Computed values

crystal & symmetry & functional & remark & formation energy per atom [eV/atom] & observed \\
\hline
HfSe & P6_3/mmc & LDA & - & -1.25 & - \\
Fe11Si5 & Pm-3m & HSE06 & doubtful & -0.07 & - \\
Ca3N2 & P-3m1 & RPA@r2SCAN & - & -0.74 & Ca3N2 (Ia-3): formation enthalpy = -436.4 kJ/mol, or -0.9046 eV/atom (298 K) \\
GeMgSe2 & P4/mmm & SCAN+rVV10 & - & -0.80 & - \\
Nd5Co2In4 & Pbam & PBE & - & -0.38 & - \\
AgAl3Ba2Tl4 & P-4m2 & PET-OMat-S (machine-learned potential) & - & -0.18 & - \\
Co2Ga4NiY & R-3m & HSE06 & - & -0.27 & - \\
BInLi2S4 & Aem2 & PBEsol & - & -0.85 & - \\
WMg6 & Fm-3m & optB88-vdW & - & 0.29 & - \\
As3GaIn3N & R3m & PBEsol & - & 0.09 & - \\
TaNbMo2 & Pmmm & optB88-vdW & doubtful: it includes the strain energy of another functional's geometry & -0.10 & - \\
AgAu3Ga4O8 & R-3m & MACE-MPA-0 (machine-learned potential) & - & -1.31 & - \\